With r2SCAN, we obtain for GaGeNi [F-43m] a net spin moment of 0.00 μB/atom.
Calculations on Rb4Sn2Te7 [C2] with r2SCAN+rVV10 yield a net spin moment of 0.00 μB/atom.
With r2SCAN+rVV10, we obtain for Ag2FeNiSe4 [I-4] a net spin moment of 0.25 μB/atom.
Calculations on Ba4ClF12ISr3 [P-6] with r2SCAN yield a net spin moment of 0.00 μB/atom.
With r2SCAN+rVV10, we obtain for fluorosulfuryl azide (N3SO2F) [Cc] a net spin moment of 0.00 μB/atom.
Calculations on ruthenium sesquisilicide (Ru2Si3) [Pbcn] with r2SCAN+rVV10 yield a net spin moment of 0.00 μB/atom.
Calculations on Pb3Zr6N4 [P63/mmc] with r2SCAN yield a net spin moment of 0.00 μB/atom.
Calculations on half-Heusler GeHfPt with r2SCANh yield a net spin moment of 0.00 μB/atom.